Calculated properties

With DFT (PBE), we obtain for the (11-20) surface of Cd3Hg2S4Se [R3m] (6.4 Å film) a mean nearest-neighbour distance of 2.525 Å, a film thickness t from the outermost nuclear positions of 4.763 Å and a separation of the closest pair of atoms of 2.478 Å.
Calculations on an atomically thin sheet of ordered ZrS0.5SeTe0.5 [Pm, no. 6] (1-layer) with PBE+D3(BJ) yield a mean nearest-neighbour distance of 2.653 Å, a thickness between the outermost atoms of 3.520 Å, an a-axis length of 3.754 Å and a b lattice parameter of 6.512 Å.